- Zn3CdSe2Te2 (Pm, #6): LDA mh* (harmonic average over directions) 0.132 m0